PtTe [No. 166], iodine-on-tellurium substitution, site fraction 1/26 / r2SCAN+D3(BJ) / unit-cell parameter a 3.958 angstrom / lattice parameter c 20.26 angstrom / ⟨d_NN⟩ (dopant site, 3-fold coordination) 2.675 angstrom / relative change in mean atomic volume 0.367 %
V₄NbTi [No. 216], neutral antisite vanadium on the niobium sublattice, 24-atom simulation cell / r²SCAN / D(E) averaged from about 0.4 eV below to about 0.4 eV above E_F 1.701 states/eV per atom
zinc-blende GaP [No. 216], vanadium-on-gallium substitution, site fraction 1/27 / HSE06+SOC / net spin magnetization integrated over the cell 2 μ_B / largest local magnetic moment (spin contribution) 1.905 μ_B / highest atom-resolved orbital moment m_L in absolute value 0.032 μ_B
AlGa₃Au₄Sr₂ [No. 115] / HSE / D(E) averaged from about 0.4 eV below to about 0.4 eV above E_F 0.377 states/eV per atom
Ge3Si7 [I-4m2], neutral Si vacancy (site 1 of 4), 50-atom cell, Si-rich / HSE (remark: doubtful: it includes the strain energy of another functional's geometry) / energy of formation 4.55 eV
ordered Ba₂.₅Sr₂.₅Mg [No. 12], scandium-on-strontium substitution (13-fold site), site fraction 1/15 / r2SCAN+rVV10+SOC / D(E) averaged from about 0.4 eV below to about 0.4 eV above E_F 1.355 states/eV per atom
AlBrI₂ [No. 8], neutral interstitial aluminum, 36-atom simulation cell / r2SCAN+D3(BJ) / maximum atomic displacement in the host lattice 0.602 angstrom
AgInGeS4 [I-4], Se substituting for S, 1 in 20 / r²SCAN / theoretical largest E_g near the Fermi energy 1.951 eV / theoretical HOMO-LUMO gap 1.951 eV
Sn₄NbS₈Se₂ [No. 164], bismuth-on-tin substitution (next to 3 S and 3 Se), site fraction 1/16 / rVV10 / substitution energy 1.05 eV
Cu₂Ag₇ [No. 12] / r²SCAN / D(E) averaged from about 0.4 eV below to about 0.4 eV above E_F 0.270 states/eV per atom
chalcopyrite InAgSe₂ [No. 122] / r²SCAN / heat of formation -0.53 eV atom⁻¹ [measured: formation enthalpy = -241.8 kJ/mol]
In₆IrSr [No. 51], neutral strontium vacancy, vs. pure elements, 32 atoms/cell / HSE (remark: doubtful: it includes the strain energy of another functional's geometry) / energy of formation 2.10 eV